DFT results

At the r2SCAN+rVV10 level, an isolated slab with 5 metal-atom layers built from bulk ferroelectric Pca21 HfO2 in the (111) orientation (polar along c, each face carrying 4 × 2 F in place of 4 O per 45 Å²) (remark: not checked against measurements; includes the effect of the field from its faces' net charge) shows an excess stress per surface in the direction of the 7.11 Å cell edge (positive values tensile) of -0.46 N/m, an excess in-plane normal force per unit width per face perpendicular to the 7.11 Å cell edge (positive in tension) of 0.23 N/m and a per-face excess shear stress magnitude along the 7.11 Å cell vector of 0.29 N/m.